Relaxed structures from a DFT study of the reaction O-H* + O-VCl3* → (O)2VCl2* + HCl (later ligand exchange; following O-H* + VCl4 → O-VCl3* + HCl; the grafted V is bonded to one O and one OH of the surface) on amorphous SiO2 with 4.1 OH per nm²

They can include metastable forms and reference structures, such as a clean host or a free molecule. Learned potentials proposed many of the starting structures, and made any amorphous part.

A slab (Cl3H11O60Si29V, net moment 1 μB), relaxed in r2SCAN+rVV10 with the first 34 atoms held:
104
Lattice="12.0481 0 0 -0.1842 12.0409 0 0 0 25" pbc="T T F"
H 6.495 8.504 6
H 1.397 2.37 6.221
H 5.891 4.253 6.189
H 11.44 11.547 6.235
O 0.269 11.591 6.618
O 0.771 2.226 6.933
O 8.161 3.645 7.092
H 10.633 4.226 7.212
Si 6.606 3.958 7.436
Si 6.571 8.685 7.449
Si 0.771 0.764 7.654
O 7.192 10.182 7.744
H 2.94 4.14 7.884
Si 9.444 3.98 8.027
O 5.941 2.668 8.148
O 7.549 7.546 8.092
O 5.076 8.57 8.086
O 2.237 0.405 8.21
O 6.488 5.182 8.481
O 9.145 0.083 8.704
O 11.695 0.874 8.784
O 9.067 5.368 8.81
O 3.884 10.753 8.875
O 9.703 2.679 8.951
Si 7.654 6.183 8.968
Si 7.948 10.878 9.001
Si 3.326 0.06 9.347
Si 10.2 1.178 9.301
Si 4.285 9.267 9.312
O 8.806 9.659 9.647
O 2.968 8.441 9.835
O 6.863 11.426 10.101
O 5.329 9.28 10.562
O 2.308 11.819 10.685
Si 3.019 4.294 9.33
O 3.004 5.89 9.459
O 4.47 1.166 9.661
Si 5.366 2.516 9.67
O 4.392 3.754 9.986
O 1.819 3.577 10.154
O 7.321 6.416 10.537
Si 2.848 7.019 10.573
O 6.531 2.622 10.811
O 10.353 1.091 10.902
Si 9.198 9.474 11.216
O 1.407 6.78 11.284
O 11.741 3.275 11.542
O 10.685 9.988 11.513
O 4.135 7.027 11.573
Si 1.31 3.301 11.669
O 8.999 7.961 11.711
Si 7.107 11.493 11.702
O 9.054 3.184 11.753
Si 10.462 2.366 11.904
Si 4.956 8.401 11.91
O 7.965 0.863 12.046
Si 7.623 2.44 11.998
Si 7.649 7.091 11.962
Si 2.013 0.27 12.147
O 8.182 10.367 12.103
O 1.946 1.902 12.222
O 0.34 11.763 12.385
O 6.407 8.012 12.481
O 1.709 4.561 12.642
O 5.857 11.327 12.715
Si 1.189 6.106 12.751
Si 11.429 10.558 12.828
O 3.965 9.253 12.852
O 7.929 6.078 13.183
O 2.767 11.611 13.272
O 10.724 1.835 13.398
O 11.728 6.103 13.367
O 0.211 9.295 13.399
O 7.183 2.774 13.523
O 1.971 7.164 13.716
O 10.369 11.221 13.893
Si 3.369 10.266 13.966
Si 1.173 8.428 14.387
Si 5.946 11.298 14.365
Si 10.341 0.705 14.476
H 8.038 10.505 14.478
Si 8.197 6.546 14.728
O 8.785 0.949 14.848
Si 7.424 1.842 14.846
O 9.715 7.132 14.774
O 7.165 10.328 14.847
O 6.234 0.759 14.916
Si 11.204 6.551 14.86
O 2.282 9.485 14.891
O 4.582 10.68 14.935
H 7.137 8.542 15.11
Cl 5.186 5.123 15.16
O 7.169 7.597 15.336
O 0.163 7.706 15.44
O 11.315 0.965 15.737
O 8.145 5.198 15.671
O 11.077 5.266 15.853
H 9.003 4.936 16.04
H 11.839 4.73 16.082
O 7.392 2.778 16.158
H 11.302 0.367 16.487
V 6.423 4.162 16.676
Cl 4.799 3.019 17.593
Cl 6.946 5.376 18.393

A slab (Cl3H11O60Si29V, net moment 1 μB), relaxed in r2SCAN+rVV10 with the first 34 atoms held:
104
Lattice="12.0481 0 0 -0.1842 12.0409 0 0 0 25" pbc="T T F"
H 6.495 8.504 6
H 1.397 2.37 6.221
H 5.891 4.253 6.189
H 11.44 11.547 6.235
O 0.269 11.591 6.618
O 0.771 2.226 6.933
O 8.161 3.645 7.092
H 10.633 4.226 7.212
Si 6.606 3.958 7.436
Si 6.571 8.685 7.449
Si 0.771 0.764 7.654
O 7.192 10.182 7.744
H 2.94 4.14 7.884
Si 9.444 3.98 8.027
O 5.941 2.668 8.148
O 7.549 7.546 8.092
O 5.076 8.57 8.086
O 2.237 0.405 8.21
O 6.488 5.182 8.481
O 9.145 0.083 8.704
O 11.695 0.874 8.784
O 9.067 5.368 8.81
O 3.884 10.753 8.875
O 9.703 2.679 8.951
Si 7.654 6.183 8.968
Si 7.948 10.878 9.001
Si 3.326 0.06 9.347
Si 10.2 1.178 9.301
Si 4.285 9.267 9.312
O 8.806 9.659 9.647
O 2.968 8.441 9.835
O 6.863 11.426 10.101
O 5.329 9.28 10.562
O 2.308 11.819 10.685
Si 3.013 4.296 9.33
O 3.006 5.891 9.459
O 4.473 1.164 9.661
Si 5.363 2.517 9.669
O 4.387 3.751 9.986
O 1.81 3.583 10.152
O 7.318 6.425 10.532
Si 2.846 7.019 10.574
O 6.523 2.622 10.821
O 10.329 1.087 10.903
Si 9.203 9.474 11.213
O 1.406 6.786 11.281
O 11.733 3.259 11.538
O 10.686 10 11.49
O 4.137 7.024 11.571
Si 1.302 3.307 11.67
O 9 7.964 11.72
Si 7.102 11.482 11.702
O 9.041 3.174 11.772
Si 10.455 2.356 11.915
Si 4.957 8.398 11.91
Si 7.61 2.441 12.012
Si 7.654 7.086 11.959
Si 2.011 0.281 12.143
O 7.928 0.859 12.085
O 8.186 10.366 12.103
O 1.961 1.915 12.219
O 0.328 11.798 12.366
O 6.407 7.997 12.49
O 1.693 4.571 12.635
Si 1.166 6.116 12.748
O 5.853 11.28 12.709
Si 11.427 10.582 12.804
O 3.961 9.247 12.851
O 7.94 6.028 13.141
O 11.696 6.134 13.328
O 0.237 9.33 13.348
O 2.76 11.611 13.268
O 10.715 1.824 13.403
O 7.156 2.784 13.543
O 1.943 7.171 13.722
O 10.351 11.23 13.858
Si 3.352 10.26 13.96
Si 1.145 8.451 14.373
H 8.009 10.357 14.426
Si 5.945 11.231 14.354
Si 10.344 0.691 14.491
Si 8.224 6.403 14.705
Si 7.397 1.812 14.829
O 9.703 7.049 14.804
O 6.238 0.703 14.9
O 8.8 1.024 14.889
Si 11.229 6.53 14.857
O 2.269 9.487 14.888
O 7.147 10.254 14.85
O 4.567 10.662 14.936
H 7.085 8.304 15.22
O 7.111 7.347 15.363
O 0.1 7.775 15.407
O 8.211 4.986 15.528
O 11.433 5.199 15.745
O 11.309 0.74 15.773
O 7.202 2.695 16.21
H 11.167 1.447 16.413
H 6.408 2.507 16.727
H 11.193 5.25 16.678
V 8.252 4.357 17.143
Cl 9.774 2.892 17.759
Cl 9.27 6.081 18.077
Cl 6.493 4.393 18.433

A slab (Cl3H11O60Si29V, net moment 1 μB), relaxed in r2SCAN+rVV10 with the first 34 atoms held:
104
Lattice="12.0481 0 0 -0.1842 12.0409 0 0 0 25" pbc="T T F"
H 6.495 8.504 6
H 1.397 2.37 6.221
H 5.891 4.253 6.189
H 11.44 11.547 6.236
O 0.269 11.59 6.618
O 0.771 2.226 6.933
O 8.161 3.645 7.092
H 10.634 4.226 7.212
Si 6.606 3.958 7.436
Si 6.571 8.685 7.449
Si 0.771 0.764 7.654
O 7.192 10.182 7.744
H 2.94 4.14 7.884
Si 9.444 3.98 8.027
O 5.941 2.668 8.148
O 7.549 7.546 8.092
O 5.076 8.57 8.086
O 2.237 0.405 8.21
O 6.488 5.182 8.481
O 9.145 0.083 8.704
O 11.695 0.874 8.784
O 9.067 5.368 8.81
O 3.884 10.753 8.875
O 9.703 2.679 8.951
Si 7.654 6.183 8.968
Si 7.948 10.878 9
Si 3.326 0.06 9.346
Si 10.2 1.178 9.301
Si 4.285 9.267 9.312
O 8.806 9.659 9.647
O 2.968 8.441 9.835
O 6.863 11.426 10.101
O 5.329 9.28 10.562
O 2.308 11.819 10.685
Si 3.012 4.296 9.33
O 3.006 5.891 9.459
O 4.473 1.164 9.662
Si 5.363 2.517 9.669
O 4.386 3.751 9.987
O 1.81 3.583 10.152
O 7.319 6.425 10.531
Si 2.846 7.019 10.574
O 6.522 2.623 10.822
O 10.329 1.087 10.903
Si 9.204 9.474 11.213
O 1.406 6.787 11.281
O 11.734 3.259 11.539
O 10.687 10 11.489
O 4.137 7.024 11.571
Si 1.302 3.307 11.67
O 9 7.964 11.72
Si 7.103 11.481 11.703
O 9.042 3.174 11.771
Si 10.455 2.356 11.914
Si 4.957 8.398 11.91
Si 7.61 2.441 12.012
Si 7.654 7.086 11.959
Si 2.011 0.281 12.143
O 7.927 0.86 12.085
O 8.188 10.367 12.102
O 1.961 1.914 12.219
O 0.328 11.798 12.366
O 6.407 7.997 12.49
O 1.693 4.571 12.635
Si 1.166 6.116 12.748
O 5.854 11.278 12.711
Si 11.428 10.58 12.804
O 3.961 9.246 12.851
O 7.94 6.029 13.142
O 11.696 6.134 13.328
O 0.239 9.329 13.347
O 2.76 11.611 13.268
O 10.713 1.824 13.404
O 7.159 2.785 13.544
O 1.943 7.17 13.723
O 10.353 11.228 13.859
Si 3.352 10.259 13.96
Si 1.146 8.45 14.373
Si 5.946 11.231 14.356
Si 10.345 0.689 14.491
H 8.017 10.374 14.459
Si 8.222 6.407 14.705
Si 7.398 1.811 14.829
O 9.703 7.047 14.806
O 6.238 0.704 14.9
O 8.799 1.018 14.886
Si 11.229 6.53 14.857
O 2.27 9.486 14.888
O 7.146 10.254 14.856
O 4.567 10.662 14.936
H 7.086 8.312 15.213
O 7.112 7.355 15.36
O 0.1 7.775 15.407
O 8.203 4.992 15.532
O 11.435 5.198 15.744
O 11.307 0.74 15.774
O 7.206 2.694 16.21
H 11.164 1.45 16.409
H 6.42 2.495 16.735
H 11.201 5.248 16.678
V 8.252 4.36 17.145
Cl 9.784 2.902 17.75
Cl 9.264 6.086 18.079
Cl 6.499 4.38 18.444

A slab (Cl2H10O60Si29V, net moment 1 μB), relaxed in r2SCAN+rVV10 with the first 34 atoms held:
102
Lattice="12.0481 0 0 -0.1842 12.0409 0 0 0 25" pbc="T T F"
H 6.495 8.504 6
H 1.397 2.37 6.221
H 5.891 4.253 6.189
H 11.44 11.547 6.236
O 0.269 11.59 6.618
O 0.771 2.226 6.933
O 8.161 3.645 7.092
H 10.634 4.226 7.212
Si 6.606 3.958 7.436
Si 6.571 8.685 7.449
Si 0.771 0.764 7.654
O 7.192 10.182 7.744
H 2.94 4.14 7.884
Si 9.444 3.98 8.027
O 5.941 2.668 8.148
O 7.549 7.546 8.092
O 5.076 8.57 8.086
O 2.237 0.405 8.21
O 6.488 5.182 8.481
O 9.145 0.083 8.704
O 11.695 0.874 8.784
O 9.067 5.368 8.81
O 3.884 10.753 8.875
O 9.703 2.679 8.951
Si 7.654 6.183 8.968
Si 7.948 10.878 9
Si 3.326 0.06 9.346
Si 10.2 1.178 9.301
Si 4.285 9.267 9.312
O 8.806 9.659 9.647
O 2.968 8.441 9.835
O 6.863 11.426 10.101
O 5.329 9.28 10.562
O 2.308 11.819 10.685
Si 3.008 4.292 9.33
O 2.995 5.888 9.459
O 4.473 1.166 9.662
Si 5.365 2.519 9.674
O 4.383 3.752 9.986
O 1.807 3.573 10.153
O 7.321 6.422 10.534
Si 2.846 7.018 10.573
O 6.514 2.633 10.838
O 10.329 1.084 10.903
Si 9.211 9.478 11.21
O 1.409 6.786 11.288
O 11.729 3.253 11.549
O 10.702 9.985 11.486
O 4.142 7.019 11.564
Si 1.298 3.297 11.67
O 9.002 7.968 11.712
Si 7.104 11.48 11.703
O 9.038 3.172 11.781
Si 10.448 2.35 11.918
Si 4.953 8.398 11.906
Si 7.603 2.441 12.031
Si 7.653 7.099 11.955
Si 2.016 0.272 12.147
O 7.922 0.861 12.075
O 8.204 10.378 12.1
O 1.953 1.905 12.224
O 0.34 11.772 12.374
O 6.406 8.009 12.483
O 1.693 4.561 12.635
O 5.856 11.265 12.707
Si 1.174 6.107 12.751
O 3.947 9.239 12.842
Si 11.449 10.546 12.805
O 7.943 6.074 13.164
O 11.705 6.133 13.335
O 0.251 9.287 13.344
O 2.769 11.607 13.272
O 10.708 1.803 13.404
O 7.179 2.768 13.574
O 1.965 7.146 13.73
O 10.384 11.183 13.876
Si 3.355 10.251 13.96
Si 1.165 8.425 14.379
Si 5.944 11.235 14.355
Si 10.346 0.65 14.474
H 8.035 10.437 14.501
Si 8.217 6.519 14.711
O 8.787 0.901 14.836
O 9.719 7.114 14.814
O 6.225 0.702 14.893
Si 7.419 1.775 14.857
Si 11.222 6.531 14.856
O 2.275 9.477 14.891
O 7.153 10.263 14.853
O 4.576 10.638 14.932
H 7.095 8.46 15.151
O 7.134 7.507 15.341
O 0.131 7.741 15.421
O 8.181 5.143 15.584
O 11.354 5.182 15.731
O 11.303 0.739 15.767
H 11.378 1.57 16.239
O 7.368 2.587 16.257
H 10.929 5.114 16.593
V 7.702 4.171 16.926
Cl 5.963 4.81 18.012
Cl 9.431 4.184 18.263

A slab (Cl2H10O60Si29V, net moment 1 μB), relaxed in r2SCAN+rVV10 with the first 34 atoms held:
102
Lattice="12.0481 0 0 -0.1842 12.0409 0 0 0 25" pbc="T T F"
H 6.495 8.504 6
H 1.397 2.37 6.221
H 5.891 4.253 6.189
H 11.44 11.547 6.236
O 0.269 11.59 6.618
O 0.771 2.226 6.933
O 8.161 3.645 7.092
H 10.634 4.226 7.212
Si 6.606 3.958 7.436
Si 6.571 8.685 7.449
Si 0.771 0.764 7.654
O 7.192 10.182 7.744
H 2.94 4.14 7.884
Si 9.444 3.98 8.027
O 5.941 2.668 8.148
O 7.549 7.546 8.092
O 5.076 8.57 8.086
O 2.237 0.405 8.21
O 6.488 5.182 8.481
O 9.145 0.083 8.704
O 11.695 0.874 8.784
O 9.067 5.368 8.81
O 3.884 10.753 8.875
O 9.703 2.679 8.951
Si 7.654 6.183 8.968
Si 7.948 10.878 9
Si 3.326 0.06 9.346
Si 10.2 1.178 9.301
Si 4.285 9.267 9.312
O 8.806 9.659 9.647
O 2.968 8.441 9.835
O 6.863 11.426 10.101
O 5.329 9.28 10.562
O 2.308 11.819 10.685
Si 3.012 4.293 9.33
O 2.999 5.889 9.455
O 4.472 1.166 9.662
Si 5.366 2.518 9.673
O 4.386 3.752 9.986
O 1.81 3.581 10.156
O 7.325 6.422 10.535
Si 2.849 7.017 10.57
O 6.518 2.629 10.832
O 10.334 1.086 10.903
Si 9.207 9.477 11.212
O 1.408 6.783 11.282
O 11.732 3.258 11.547
O 10.695 9.994 11.492
O 4.141 7.018 11.564
Si 1.301 3.3 11.671
O 9.004 7.967 11.715
Si 7.103 11.481 11.701
O 9.04 3.172 11.775
Si 10.45 2.354 11.915
Si 4.957 8.395 11.906
Si 7.606 2.44 12.027
Si 7.657 7.092 11.961
Si 2.016 0.274 12.147
O 7.927 0.86 12.075
O 8.197 10.375 12.101
O 1.953 1.907 12.223
O 0.339 11.776 12.381
O 6.408 8.006 12.482
O 1.691 4.563 12.643
Si 1.173 6.112 12.747
O 5.851 11.268 12.7
O 3.948 9.237 12.84
Si 11.437 10.558 12.811
O 7.944 6.066 13.167
O 11.712 6.133 13.349
O 2.77 11.608 13.271
O 10.714 1.815 13.404
O 0.234 9.297 13.359
O 7.178 2.772 13.564
O 1.966 7.156 13.721
O 10.372 11.201 13.882
Si 3.36 10.252 13.956
Si 5.945 11.24 14.348
Si 1.164 8.43 14.374
H 8.032 10.436 14.448
Si 10.337 0.68 14.478
Si 8.21 6.493 14.726
O 9.719 7.078 14.82
O 7.164 10.277 14.839
O 6.222 0.707 14.881
O 8.78 0.916 14.854
Si 7.409 1.79 14.86
Si 11.224 6.529 14.878
O 2.273 9.484 14.887
O 4.58 10.638 14.929
H 7.113 8.468 15.127
O 7.142 7.519 15.331
O 0.144 7.74 15.427
O 8.132 5.145 15.625
O 11.313 0.924 15.741
O 11.252 5.248 15.857
H 0.024 4.788 16.043
Cl 4.923 4.664 16.113
O 7.306 2.623 16.242
H 11.281 0.331 16.492
V 6.982 4.307 16.641
Cl 7.341 4.872 18.684

A slab (Cl2H10O60Si29V, net moment 1 μB), relaxed in r2SCAN+rVV10 with the first 34 atoms held:
102
Lattice="12.0481 0 0 -0.1842 12.0409 0 0 0 25" pbc="T T F"
H 6.495 8.504 6
H 1.397 2.37 6.221
H 5.891 4.253 6.189
H 11.44 11.547 6.236
O 0.269 11.59 6.618
O 0.771 2.226 6.933
O 8.161 3.645 7.092
H 10.634 4.226 7.212
Si 6.606 3.958 7.436
Si 6.571 8.685 7.449
Si 0.771 0.764 7.654
O 7.192 10.182 7.744
H 2.94 4.14 7.884
Si 9.444 3.98 8.027
O 5.941 2.668 8.148
O 7.549 7.546 8.092
O 5.076 8.57 8.086
O 2.237 0.405 8.21
O 6.488 5.182 8.481
O 9.145 0.083 8.704
O 11.695 0.874 8.784
O 9.067 5.368 8.81
O 3.884 10.753 8.875
O 9.703 2.679 8.951
Si 7.654 6.183 8.968
Si 7.948 10.878 9
Si 3.326 0.06 9.346
Si 10.2 1.178 9.301
Si 4.285 9.267 9.312
O 8.806 9.659 9.647
O 2.968 8.441 9.835
O 6.863 11.426 10.101
O 5.329 9.28 10.562
O 2.308 11.819 10.685
Si 3.007 4.291 9.331
O 2.993 5.888 9.46
O 4.474 1.165 9.663
Si 5.366 2.52 9.676
O 4.383 3.752 9.985
O 1.806 3.574 10.154
O 7.319 6.425 10.533
Si 2.846 7.018 10.574
O 6.514 2.637 10.842
O 10.331 1.084 10.903
Si 9.21 9.478 11.209
O 1.411 6.791 11.292
O 10.702 9.985 11.479
O 11.73 3.251 11.553
O 4.143 7.02 11.564
Si 1.299 3.298 11.672
O 9.003 7.969 11.713
Si 7.104 11.48 11.702
O 9.041 3.169 11.789
Si 10.451 2.346 11.922
Si 4.954 8.398 11.906
Si 7.605 2.439 12.034
Si 7.653 7.1 11.954
Si 2.016 0.275 12.146
O 7.926 0.86 12.065
O 8.204 10.378 12.102
O 1.956 1.906 12.223
O 0.339 11.775 12.369
O 6.407 8.011 12.484
O 1.691 4.563 12.635
O 5.857 11.272 12.711
Si 1.173 6.108 12.753
O 3.947 9.239 12.843
Si 11.457 10.541 12.794
O 7.942 6.07 13.158
O 11.704 6.146 13.333
O 0.269 9.285 13.322
O 2.765 11.607 13.272
O 10.716 1.79 13.405
O 7.185 2.753 13.581
O 1.968 7.141 13.737
O 10.398 11.165 13.88
Si 3.353 10.252 13.958
Si 1.168 8.423 14.372
Si 5.941 11.234 14.359
Si 10.348 0.642 14.468
H 8.017 10.41 14.462
Si 8.215 6.505 14.708
O 8.778 0.849 14.81
O 9.712 7.114 14.814
O 7.147 10.252 14.849
O 6.225 0.698 14.909
Si 7.432 1.756 14.861
Si 11.219 6.537 14.857
O 2.271 9.48 14.892
O 4.571 10.64 14.934
H 7.082 8.438 15.148
O 7.128 7.487 15.343
O 0.12 7.761 15.413
O 8.189 5.122 15.566
O 11.292 0.895 15.75
O 11.372 5.195 15.729
O 7.424 2.562 16.265
H 11.324 0.252 16.459
H 10.94 5.083 16.582
V 7.688 4.168 16.917
Cl 5.873 4.784 17.885
Cl 9.342 4.31 18.328

A slab (Cl2H10O60Si29V, net moment 1 μB), relaxed in r2SCAN+rVV10 with the first 34 atoms held:
102
Lattice="12.0481 0 0 -0.1842 12.0409 0 0 0 25" pbc="T T F"
H 6.495 8.504 6
H 1.397 2.37 6.221
H 5.891 4.253 6.189
H 11.44 11.547 6.236
O 0.269 11.59 6.618
O 0.771 2.226 6.933
O 8.161 3.645 7.092
H 10.634 4.226 7.212
Si 6.606 3.958 7.436
Si 6.571 8.685 7.449
Si 0.771 0.764 7.654
O 7.192 10.182 7.744
H 2.94 4.14 7.884
Si 9.444 3.98 8.027
O 5.941 2.668 8.148
O 7.549 7.546 8.092
O 5.076 8.57 8.086
O 2.237 0.405 8.21
O 6.488 5.182 8.481
O 9.145 0.083 8.704
O 11.695 0.874 8.784
O 9.067 5.368 8.81
O 3.884 10.753 8.875
O 9.703 2.679 8.951
Si 7.654 6.183 8.968
Si 7.948 10.878 9
Si 3.326 0.06 9.346
Si 10.2 1.178 9.301
Si 4.285 9.267 9.312
O 8.806 9.659 9.647
O 2.968 8.441 9.835
O 6.863 11.426 10.101
O 5.329 9.28 10.562
O 2.308 11.819 10.685
Si 3.008 4.292 9.329
O 3.006 5.889 9.448
O 4.473 1.164 9.661
Si 5.362 2.518 9.671
O 4.381 3.75 9.987
O 1.804 3.583 10.154
O 7.329 6.416 10.539
Si 2.851 7.015 10.564
O 6.514 2.632 10.83
O 10.321 1.081 10.904
Si 9.208 9.478 11.213
O 1.409 6.784 11.266
O 11.726 3.246 11.546
O 10.694 9.995 11.496
O 4.143 7.015 11.56
Si 1.294 3.3 11.67
O 9.001 7.969 11.718
Si 7.099 11.477 11.701
O 9.033 3.171 11.774
Si 10.443 2.348 11.918
Si 4.953 8.394 11.904
Si 7.598 2.443 12.024
Si 7.655 7.093 11.964
Si 2.014 0.275 12.146
O 7.907 0.861 12.089
O 8.2 10.379 12.101
O 1.956 1.909 12.222
O 0.334 11.785 12.375
O 6.404 8.004 12.482
O 1.675 4.568 12.634
Si 1.162 6.118 12.731
O 5.846 11.25 12.696
O 3.941 9.233 12.838
Si 11.439 10.564 12.813
O 7.941 6.075 13.184
O 11.686 6.173 13.289
O 2.764 11.603 13.271
O 10.691 1.812 13.409
O 0.241 9.308 13.357
O 7.165 2.786 13.561
O 1.954 7.156 13.711
O 10.376 11.207 13.885
Si 3.351 10.245 13.956
Si 5.935 11.23 14.341
Si 1.158 8.429 14.374
Si 10.328 0.671 14.491
H 8.039 10.461 14.499
Si 8.211 6.535 14.731
Si 7.386 1.784 14.836
Si 11.217 6.537 14.824
O 9.717 7.124 14.813
O 6.201 0.706 14.858
O 8.767 0.935 14.858
O 2.273 9.472 14.891
O 7.158 10.284 14.852
O 4.574 10.627 14.927
H 7.109 8.495 15.146
O 7.132 7.542 15.336
O 0.128 7.735 15.413
O 11.377 5.158 15.641
O 8.145 5.203 15.66
O 11.267 0.766 15.794
O 7.262 2.603 16.236
H 11.21 1.548 16.35
H 11.011 5.032 16.522
V 7.867 4.075 16.939
Cl 9.746 3.544 17.936
Cl 6.558 5.005 18.362

A slab (Cl2H10O60Si29V, net moment 1 μB), relaxed in r2SCAN+rVV10 with the first 34 atoms held:
102
Lattice="12.0481 0 0 -0.1842 12.0409 0 0 0 25" pbc="T T F"
H 6.495 8.504 6
H 1.397 2.37 6.221
H 5.891 4.253 6.189
H 11.44 11.547 6.236
O 0.269 11.59 6.618
O 0.771 2.226 6.933
O 8.161 3.645 7.092
H 10.634 4.226 7.212
Si 6.606 3.958 7.436
Si 6.571 8.685 7.449
Si 0.771 0.764 7.654
O 7.192 10.182 7.744
H 2.94 4.14 7.884
Si 9.444 3.98 8.027
O 5.941 2.668 8.148
O 7.549 7.546 8.092
O 5.076 8.57 8.086
O 2.237 0.405 8.21
O 6.488 5.182 8.481
O 9.145 0.083 8.704
O 11.695 0.874 8.784
O 9.067 5.368 8.81
O 3.884 10.753 8.875
O 9.703 2.679 8.951
Si 7.654 6.183 8.968
Si 7.948 10.878 9
Si 3.326 0.06 9.346
Si 10.2 1.178 9.301
Si 4.285 9.267 9.312
O 8.806 9.659 9.647
O 2.968 8.441 9.835
O 6.863 11.426 10.101
O 5.329 9.28 10.562
O 2.308 11.819 10.685
Si 3.011 4.294 9.329
O 3.013 5.891 9.449
O 4.473 1.163 9.66
Si 5.362 2.516 9.669
O 4.383 3.748 9.987
O 1.806 3.588 10.153
O 7.327 6.419 10.537
Si 2.852 7.016 10.565
O 6.522 2.624 10.817
O 10.328 1.086 10.904
Si 9.203 9.477 11.214
O 1.408 6.783 11.264
O 11.728 3.256 11.541
O 10.686 10.004 11.5
O 4.141 7.019 11.565
Si 1.297 3.306 11.669
O 9.001 7.966 11.721
Si 7.1 11.481 11.702
O 9.035 3.175 11.769
Si 10.446 2.356 11.914
Si 4.956 8.396 11.907
Si 7.603 2.441 12.013
Si 7.656 7.088 11.964
Si 2.011 0.279 12.144
O 7.924 0.86 12.081
O 8.188 10.37 12.102
O 1.957 1.914 12.217
O 0.329 11.795 12.374
O 6.405 7.997 12.488
O 1.68 4.573 12.635
Si 1.163 6.122 12.731
O 5.848 11.27 12.703
O 3.952 9.24 12.843
Si 11.427 10.581 12.816
O 7.944 6.055 13.171
O 11.688 6.168 13.296
O 2.761 11.608 13.268
O 10.699 1.827 13.407
O 0.229 9.326 13.364
O 7.145 2.787 13.537
O 1.948 7.17 13.706
O 10.358 11.229 13.88
Si 3.353 10.254 13.956
Si 5.941 11.238 14.35
Si 1.152 8.442 14.372
Si 10.32 0.694 14.492
H 8.025 10.412 14.471
Si 8.224 6.469 14.727
Si 7.374 1.821 14.838
Si 11.224 6.535 14.83
O 9.714 7.1 14.818
O 7.149 10.265 14.849
O 6.219 0.708 14.88
O 8.771 0.994 14.875
O 2.273 9.48 14.888
O 4.572 10.646 14.93
H 7.086 8.396 15.165
O 7.13 7.447 15.364
O 0.123 7.746 15.41
O 8.243 5.108 15.62
O 11.411 5.169 15.664
O 11.271 0.77 15.789
O 7.195 2.71 16.179
H 11.233 1.552 16.344
H 11.016 5.046 16.533
V 7.864 4.109 16.992
Cl 9.746 3.596 17.978
Cl 6.53 4.954 18.433
